compound; system; functional; remark; final-state energy, EFS, with the bare neutral dangling bond and HCl in the gas phase as the energy zero [eV]
a Si dangling bond (backed by two N and one O) near the interface of Si2N2O on Si(001); 3.5 Å into the amorphous Si2N2O from interface 1, total charge 0, reaction: Si• + HCl → Si-Cl + H; HSE06; "one path at one site in one model; an end point may not be fully relaxed; the products have a lower arrangement; not checked against measurements"; 1.40